Calculated properties

| crystal | functional | remark | activation barrier from the adsorbed reactant [eV] | energy of the transition state relative to the gas-phase reactant [eV] |
|---|---|---|---|---|
| HBr* → Br* + H*, MoSi$_2$(110) (tetragonal polymorph), Mo/Si-terminated | optB88-vdW//rev-vdW-DF2 | the same calculation in rev-vdW-DF2 missed its lab check; the saddle is mainly another motion than the bond's breaking | 0.07 | -0.54 |